First-principles data

According to r2SCAN+rVV10, Ta5W4 (space group I4/mmm) has a volume of 16.8 Å³ per atom.

According to r2SCAN, Zr2FeGe2 (space group C2/m) has a bulk modulus of 137 GPa.